{"formula": "CoNiSi", "sg": "No. 156", "xc": "SevenNet-0 (machine-learned potential)", "cell volume per atom [Å^3/atom]": 11}
{"formula": "TiMoN2", "sg": "P4/mmm", "xc": "MACE-MPA-0 (machine-learned potential)", "cell volume per atom [Å^3/atom]": 10}
{"formula": "CoAgNi", "sg": "No. 156", "xc": "PBEsol", "remark": "doubtful", "cell volume per atom [Å^3/atom]": 13}
{"formula": "Li2MgMn3O8", "sg": "No. 166", "xc": "PET-OMat-S (machine-learned potential)", "cell volume per atom [Å^3/atom]": 10}